{"formula": "Ca2Rh3As", "sg": "R-3m", "xc": "DFT (r2SCAN)", "interband ε2 (3 eV)": 8.5, "interband ε2 (5 eV)": 8.1}
{"formula": "Ca2Mg3Pd", "sg": "R-3m", "xc": "DFT (r2SCAN)", "width of hyperbolic range [eV]": 0.00, "mean interband ε2 from 800 to 2500 nm": 34}